Calculated properties

Formula; System; Theory; Pt-O distance (breaking bond) [Å]; Pt-O Mayer bond order (breaking bond); H-O distance (breaking bond) [Å]; H-O Mayer bond order (breaking bond); Pt-O distance (forming bond) [Å]; Pt-O Mayer bond order (forming bond)
transition state of the gas-phase protolysis Pt(acac)2 + CH3CH(CH3)OH → Pt(CH3CH(CH3)O)(acac) + Hacac; "singlet path; Hacac: acetylacetone (enol), acac: acetylacetonate"; ωB97X-D3(BJ); 2.07; 0.45; 1.43; 0.27; 1.98; 0.67